r2SCAN gives ω-Ta in P6/mmm a lowest Γ-point phonon frequency excluding acoustic modes (imaginary reported as negative) of -100.0 1/cm.
r2SCAN gives Au₄Zr₂Se₃S₃ in Cm, #8 a mean atomic volume of 25.3 Å^3/atom.
MACE-MPA-0 (machine-learned potential) gives NaBZrO₄ in I4̄, #82 (remark: without LO-TO splitting) an ω_max(Γ) of 842 1/cm.
r2SCAN predicts that LaYNi₈Ge₂ in Immm, #71 has a mean atomic volume of 14.1 Å^3/atom.
r2SCAN gives InGa₂Al₃As₄Sb₂ in Cm, #8 (under uniaxial strain of -1.5% in the [100] direction) a lowest Γ-point phonon frequency excluding acoustic modes (imaginary reported as negative) of 44.36 1/cm.
SCAN+rVV10 gives NaLi₂SeCl in I4mm, #107 an electron effective mass m* of 0.43 mₑ.
PBEsol gives Mo₃Co₂Ni in P6̄m2, #187 (fixed Mo₃Ru₂Ni cell) a lowest Γ-point phonon frequency excluding acoustic modes (imaginary reported as negative) of 65.14 1/cm.
PBEsol predicts that RhCu₂Ga in P4/mmm, #123 (+3% [110] uniaxial strain, lateral dimensions fixed) has a lowest Γ-point phonon frequency excluding acoustic modes (imaginary reported as negative) of 138.6 1/cm.